compound, space group, system, method, remark, specific surface energy [J m-2]
zinc antimonite(110) surface, P42/mbc, -, r2SCAN+rVV10, -, 0.44
Ba1 O6 Sr1 W1 Zn1(331) surface, F-43m, -, DFT-r2SCAN, perhaps lowered by a distortion, 1.11
Ti4V3Mn5 intermetallic, Amm2, (113) surface plane, DFT-r2SCAN, -, 2.35
MgGaO(BO3), Pnma, (001) surface, DFT-r2SCAN, -, 1.14